{"compound": "20 nm of Si with 1×10²¹ cm⁻³ P on 1×10¹⁸ cm⁻³ B, after 0.0015 s at 1190 °C", "method": "VASP (LDA)", "drive-in distance [nm]": 4.15, "R_sheet [Ω/sq]": 231, "inverse slope of the doping profile at the junction [nm/decade]": 0.564, "N_active at the surface [10¹⁹ cm⁻³]": 38.0}
{"compound": "doped Si layer (d = 45 nm, N_P = 5.3×10²⁰ cm⁻³) on a substrate with N_In = 1×10¹⁸ cm⁻³ after t = 0.001 s at T = 1250 °C", "method": "VASP (LDA)", "drive-in distance [nm]": 5.56, "R_sheet [Ω/sq]": 105, "inverse slope of the doping profile at the junction [nm/decade]": 0.754, "N_active at the surface [10¹⁹ cm⁻³]": 40.4}
{"compound": "diffused Si junction (initial layer: 25 nm, As 4×10²⁰/cm³, substrate doping: B 3×10¹⁷/cm³, anneal: 0.0015 s at 1250 °C, interstitial density ×5)", "method": "VASP (LDA)", "drive-in distance [nm]": 2.74, "R_sheet [Ω/sq]": 216, "inverse slope of the doping profile at the junction [nm/decade]": 0.389, "N_active at the surface [10¹⁹ cm⁻³]": 27.0}